Simulation summary

gaseous RhF(NH2) (name: amidofluororhodium) was studied in ωB97M-V//ωB97X-D3(BJ) (remark: a ground state's spin is unsure; spin-contaminated), where its change in cation energy upon geometry optimization from the neutral structure equals -0.20 eV.
gaseous MgCpBr (name: bromo(cyclopentadienyl)magnesium) was studied in ωB97M-V//ωB97X-D3(BJ), where its change in cation energy upon geometry optimization from the neutral structure equals -0.38 eV.
gaseous IrCl(CO)2 (name: dicarbonylchloroiridium) was studied in ωB97M-V//ωB97X-D3(BJ), where its change in cation energy upon geometry optimization from the neutral structure equals -0.26 eV and its ΔE_relax (anion, neutral geometry → anion geometry) equals -0.44 eV.
Within ωB97M-V//ωB97X-D3(BJ), gaseous CrO2Br2 (name: dibromodioxochromium) is found to have an energy of the rearranged cation relative to the cation at the neutral geometry of -0.36 eV and a ΔE_relax (anion, neutral geometry → anion geometry) of -0.42 eV.
gaseous Hf(NMe2)(OH)2 (name: (dimethylamido)dihydroxohafnium) was studied in ωB97M-V//ωB97X-D3(BJ), where its change in cation energy upon geometry optimization from the neutral structure equals -0.21 eV and its ΔE_relax (anion, neutral geometry → anion geometry) equals -0.10 eV.
Within ωB97M-V//ωB97X-D3(BJ), gaseous RuMeF (name: fluoro(methyl)ruthenium) is found to have a change in cation energy upon geometry optimization from the neutral structure of -0.97 eV.
gaseous GeH3(vinyl) (name: vinylgermane) was studied in ωB97M-V//ωB97X-D3(BJ), where its change in cation energy upon geometry optimization from the neutral structure equals -0.54 eV.
Within ωB97M-V//ωB97X-D3(BJ), gaseous TiHF2 (name: difluorohydridotitanium) is found to have a change in cation energy upon geometry optimization from the neutral structure of -0.47 eV and a ΔE_relax (anion, neutral geometry → anion geometry) of -0.23 eV.